Calculated properties

* Ba3MoO3N2 in I4cm, temperature: 300: r²SCAN+rVV10 lattice thermal conductivity in its best direction at 300 K by the Boltzmann equation in r2SCAN 1.54 W/(m K), lattice thermal conductivity in its worst direction at 300 K by the Boltzmann equation in r2SCAN 1.42 W/(m K), ratio of the best direction's lattice thermal conductivity to the worst's at 300 K by the Boltzmann equation in r2SCAN 1.08, mean lattice thermal conductivity with one isotope of each element at 300 K by the Boltzmann equation in r2SCAN 1.47 W/(m K), mean width of the phonons, as a share of their frequency, in r2SCAN with dispersion forces at 300 K 4.6 %, share of the lattice thermal conductivity that is tunnelling between modes in r2SCAN with dispersion forces at 300 K 27 %